{"compound": "monoclinic Ag4Au5Cu intermetallic", "space_group": "P2/m, no. 10", "method": "r²SCAN", "formation energy per atom [eV/atom]": -0.06}
{"compound": "monoclinic Ca2Pd2Ga intermetallic", "space_group": "C2/c, no. 15", "method": "r²SCAN", "formation energy per atom [eV/atom]": -0.80}
{"compound": "Cd4Zn6Te3SSe6", "space_group": "Pm", "method": "PET-OMat-S (machine-learned potential)", "formation energy per atom [eV/atom]": -0.57}
{"compound": "tetragonal scandium tin sulfide (Sc2SnS4)", "space_group": "P4/mmm, no. 123", "method": "r²SCAN", "formation energy per atom [eV/atom]": -1.43}